K2CaH3F [Immm], +1% biaxial strain in the (001) plane by PET-MAD-S 1.6 (machine-learned potential) => energy relative to the unstrained cell 0.812 meV/atom, mean in-plane stress, positive in tension 0.661 GPa
wurtzite boron phosphide, +1.6% [11-20] uniaxial strain, lateral dimensions fixed by PET-OMat-S (machine-learned potential) => energy relative to the unstrained cell 3.450 meV/atom, uniaxial stress, positive in tension 5.854 GPa
Cs2AgRhCl6 [P-3m1], +1% biaxial strain in the (10-10) plane by PBEsol => energy relative to the unstrained cell 0.401 meV/atom, mean in-plane stress, positive in tension 0.219 GPa
CdSnAsSb [R3m], uniaxially strained by +3% along [0001] by PET-OMat-S (machine-learned potential) => energy relative to the unstrained cell 4.660 meV/atom, uniaxial stress, positive in tension 1.453 GPa
zinc blende beryllium selenide [F-43m], +4.5% shear deformation between [001] and [110] by PBEsol => energy relative to the unstrained cell 7.129 meV/atom, shear stress 2.987 GPa
CaZrGeO5 [C2/c], (001) in-plane biaxial strain of +1.6% by CHGNet 0.3.0 (machine-learned potential) => energy relative to the unstrained cell 3.302 meV/atom, mean in-plane stress, positive in tension 2.336 GPa
brookite titanium dioxide, +6.75% shear deformation between [100] and [001] by N12 => energy relative to the unstrained cell 15.30 meV/atom, shear stress 6.851 GPa
zinc-blende ZnS [F-43m], +2.25% shear strain between [110] and [001] by r2SCAN => energy relative to the unstrained cell 1.548 meV/atom, shear stress 1.126 GPa
ordered MgS0.5Te0.5 [R3m], (0001) plane strained biaxially by +4.5%, remaining dimensions unchanged by PBEsol => energy relative to the unstrained cell 31.84 meV/atom, mean in-plane stress, positive in tension 3.764 GPa
Ga2Al3O8 [C2/m], (010) in-plane biaxial strain of -1% by SevenNet-0 (machine-learned potential) => energy relative to the unstrained cell 1.918 meV/atom, mean in-plane stress, positive in tension -3.053 GPa
LuSc3S4F4 [I4mm], +1.5% biaxial strain in the (110) plane by r²SCAN+SOC => energy relative to the unstrained cell 3.677 meV/atom, mean in-plane stress, positive in tension 2.665 GPa
magnesium oxide (MgO) [Fm-3m], +1.5% shear deformation between [001] and [110] by PBEsol => energy relative to the unstrained cell 0.938 meV/atom, shear stress 2.167 GPa
wolframite-type magnesium tungstate [P2/c], (001) in-plane biaxial strain of +1.6% by PBEsol => energy relative to the unstrained cell 4.169 meV/atom, mean in-plane stress, positive in tension 3.691 GPa
β-magnesium silicide, uniaxially strained by +2.4% along [001] by r²SCAN+rVV10 => energy relative to the unstrained cell 4.499 meV/atom, uniaxial stress, positive in tension 2.846 GPa
ordered Mg0.5Zn0.5O [R-3m], uniaxially strained by -0.8% along [0001] by PBEsol => energy relative to the unstrained cell 0.646 meV/atom, uniaxial stress, positive in tension -2.192 GPa
Ba3MoO6 [C2/m], +1.5% biaxial strain in the (001) plane, other dimensions held by r2SCAN => energy relative to the unstrained cell 4.805 meV/atom, mean in-plane stress, positive in tension 2.933 GPa